DFT results

Calculations on SrMgGe in F-43m with DFT (LDA) yield a bulk modulus of 42 GPa.
Calculations on AlInO3 in Pm-3m with DFT (PBEsol) yield a bulk modulus of 195 GPa.
Calculations on CeHgSn in P63mc with SevenNet-l3i5 (machine-learned potential) yield a bulk modulus of 52 GPa.
With SevenNet-l3i5 (machine-learned potential), we obtain for ZrV3Si2Ge2 in Pm a bulk modulus of 158 GPa.
With MACE-MPA-0 (machine-learned potential), we obtain for HfO6Pb2Zr in P4/mmm a bulk modulus of 166 GPa.
Calculations on B2 LiMg in Pm-3m with r²SCAN+D3(BJ) yield a bulk modulus of 28 GPa.
Calculations on FeMnNiPd in P3m1 with MACE-MPA-0 (machine-learned potential) yield a bulk modulus of 115 GPa.
With PET-OMat-S (machine-learned potential), we obtain for TaNbSb2 in Imm2 a bulk modulus of 131 GPa.
With SevenNet-l3i5 (machine-learned potential), we obtain for NaEuTl2 in P4/mmm a bulk modulus of 23 GPa.
With SevenNet-0 (machine-learned potential), we obtain for CoNiScY in Pmc21 (remark: doubtful: it relaxed to a cell whose proportions differ from the given one's by over 8%) a bulk modulus of 95 GPa.
With GFN1-xTB (tight binding), we obtain for Co2NiPtSi4 in Pm (remark: doubtful: it relaxed to a cell whose proportions differ from the given one's by over 8%) a bulk modulus of 139 GPa.
Calculations on B1 InN with BLYP yield a bulk modulus of 125 GPa. In the lab, it shows a bulk modulus of 163 GPa (rock-salt, high-pressure phase, zero-pressure value, energy-dispersive XRD).
With PBE+D3, we obtain for CdSr in Pm-3m a bulk modulus of 23 GPa.
With DFT (PBE), we obtain for elpasolite Cl6Cs2InNa a bulk modulus of 18 GPa.
With MACE-MPA-0 (machine-learned potential), we obtain for CoFe7 in Cmmm a bulk modulus of 212 GPa.
With LAK, we obtain for alpha-Ge a bulk modulus of 63 GPa. Experiment gives it a bulk modulus of 75 GPa (diamond, single crystal, adiabatic).